DFT results

Calculations on an F atom (bonded to 2 La of the surface) of reacted F2 (split into 2 × F (on La)) on adsorbate-free hexagonal La2O3(0001) (0.83 nm⁻² coverage) with r2SCAN on r2SCAN+rVV10 geometries (remark: other products may be lower; a little less sure, as it converged slowly) yield a Bader charge of F (with the core hole, counting its charge) of -0.02 e and an adsorbate's gain of Bader electrons with the core hole (which overstates the charge transfer) of 0.22.